When gaseous Fe(OAc)3⁻ (quintet, anion of: tris(acetato)iron) is calculated with ωB97X-D3(BJ), the shortest Fe–O bond length (central atom to ligand) is 2.087 Å, the max. central atom-ligand distance d(Fe-O) is 2.331 Å, the narrowest O–Fe–O angle is 60 deg and the largest oxygen–iron–oxygen bond angle is 157 deg.

We ran PBEsol ΔSCF on r²SCAN geometries on an N atom (bonded to 5 Ta at 2.07 to 2.70 Å; 3.2 Å from the defect's centre; in the electrode's outer plane) at C on O's site (2.2 Å into the monoclinic HfO2(001) from the electrode's outer plane) in a stack of monoclinic HfO2(001) between TaN(001) electrodes (remark: atoms' shifts narrowly missed their lab check; one small model of the interface; the stack has a lower, rebuilt form) and found that its N 1s binding energy shift with respect to the same atom without the defect is -0.44 eV, its initial-state N 1s binding energy shift relative to the same atom in the defect-free structure is -0.42 eV and its final-state component of the N 1s CLS vs. the same atom in the defect-free cell is -0.02 eV.

We ran HISS on oxygen vacancy (V_O) close to the interface between amorphous La₂O₃ and amorphous SiO₂ (a-La₂O₃ side, 1.8 Å from interface 1, site with 4 La nearest neighbors) (remark: one site in one model; shallow levels aren't counted; the defect moves or rebonds away from this site; a lower structure may be missing) and found that its most stable defect charge state with the Fermi energy at the amorphous La₂O₃ valence-band edge is 2 e and its equilibrium charge state at E_F = E_C in a-La₂O₃ is 0.00 e.

We ran DD-PBE0 on HSE06 geometries on tungsten at the gallium position (W_Ga) in Ga1 In1 O4 Zn1 (P2/m) (Ga and Zn ordered in rows, charge +1, spin 1, about Cs symmetry, nucleus: In with 6 O at 2.15 to 2.26 Å, 3.7 Å from the atom with the most spin) (remark: the isotropic part lacks core polarization) and found that its isotropic hyperfine coupling constant a_iso for ¹¹⁵In is 36.7 MHz and its axial component of the ¹¹⁵In hyperfine tensor, (A∥ − a_iso)/2 is 1.28 MHz.

When heavily zinc-doped 3C-SiC (F-43m, doping concentration 3.0×10²¹ cm⁻³, 6.25% Si-site substitution) (periodically doped with neutral impurities, r2SCAN cell parameters from before doping, excluding SOC) is calculated with r²SCAN (remark: not checked against measurements; its carriers are neither clearly free nor bound; the valence band edge is ill-defined), the calculated mean energy of the minority-spin in-gap impurity band above the valence band maximum is 0.42 eV, the calculated lower edge of the spin-down (minority) in-gap impurity band relative to E_V is 0.15 eV, the calculated minority-spin in-gap impurity band maximum above the valence band edge is 0.68 eV, the minority-spin in-gap impurity band filling is 9 %, the weight of the minority-spin in-gap impurity states on the Zn site is 16 % and the percentage of the dopant-induced minority-spin band in the gap residing on the atoms next to zinc is 40 %.

We ran RPBE on r²SCAN geometries on dissolved Zn in W2C (P-31m) (rich limits set by the pure elements or spontaneous vacancies, ignoring other compounds) (remark: not checked against measurements) and found that its equilibrium interstitial diffusion activation energy Q in the W-rich limit, measured from its lowest-energy site is 4.63 eV and its equilibrium interstitial diffusion activation energy Q in the C-rich limit, measured from its lowest-energy site is 4.68 eV.

When a lutetium–carbon defect pair (Lu_Hf–C_O) in m-HfO₂ (lowest-energy structure taken separately for each charge) is calculated with HSE (remark: not checked against measurements), the Ω_rel for q = +3 with E_F at the valence-band maximum is 9.5 Å^3, the relaxation volume ΔV_rel of the +3 charge state, Fermi energy at the conduction band edge is 9.7 Å^3, the slope of defect formation energy vs. (001) biaxial tensile strain, charge state +3, Fermi level at VBM is -153 meV/% and the dE_f/dε (uniaxial stress ∥ [100], tensile ε > 0, q = +3, E_F = E_VBM) is 11 meV/%.

When a-InGaZnO (In:Ga:Zn = 4:1:1) with one O atom replaced by N (O site, first coordination shell in the undefected structure: 3 In at 2.04, 2.09, 2.12 Å) is calculated with HSE06 (relaxed in HSE06) (remark: a learned potential made the glass; not checked against measurements, and a related check on crystals missed; the RPA puts such levels lower in energy; one site in one model), the (-1/+1) CTL below the CBM is 0.21 eV.

We ran r²SCAN on an In atom (bonded to 5 O; 2.48 Å from the defect) at interstitial H (charge -1; as a hydroxyl; nearest metals In at 2.4 Å, In at 2.5 Å, Zn at 2.6 Å, Zn at 2.8 Å and In at 3.0 Å) in amorphous In-Zn-O with In:Zn = 1:3 (remark: not checked against measurements; a learned potential made the glass; it may ionize in a larger cell; metals trap two of the electrons, and in HSE06 such forms are almost never as stable as charge +1; without the cell's charged background, about 0.2 eV higher per unit of positive charge; with the core hole its sign may differ) and found that its initial-state In 1s core-level shift (CLS) from the mean In binding energy in the defect-free film is 0.31 eV and its initial-state In 1s core-level binding energy shift relative to the same atom in the defect-free structure is -0.10 eV.

We ran HSE on As on Si's site next to F on C's site in 4H-SiC (P63mc) (4H polytype, charge +1, spin 1/2, on the hexagonal site of Si and the quasi-cubic site of C, about C1 symmetry, nucleus: C with 3 Si at 1.87 to 1.89 Å and 1 As at 2.00 Å, 4.96 Å from the atom with the most spin) and found that its principal ¹³C hyperfine coupling constant of smallest magnitude is 35.8 MHz, its ¹³C hyperfine tensor eigenvalue with the second-largest absolute value is 35.9 MHz, its A(¹³C) principal value (largest in magnitude) is 49.2 MHz and its core-polarization correction to the ¹³C Fermi-contact hyperfine coupling is -4.38 MHz.

When 5-layer MoSe₂ in AbA BcB CaC BcB AbA stacking (stacking notation starts at the bottom, capitals mark anions) is calculated with HSE06 on r²SCAN+rVV10 geometries (remark: not checked against measurements), the electrostatic potential offset of layer 2 relative to layer 1 (averaged over each layer's atoms, layers labelled from the bottom) is -38.9 mV, the electrostatic potential offset of layer 3 relative to layer 2 (averaged over each layer's atoms, layers labelled from the bottom) is -46.3 mV, the electrostatic potential offset of layer 4 relative to layer 3 (averaged over each layer's atoms, layers labelled from the bottom) is 46.3 mV and the electrostatic potential offset of layer 5 relative to layer 4 (averaged over each layer's atoms, layers labelled from the bottom) is 38.9 mV.

When atomic O surface species on the Al-terminated (100) face of NiAl is calculated with rev-vdW-DF2, the shortest O–Al bond length between adsorbate and surface is 1.76 Å.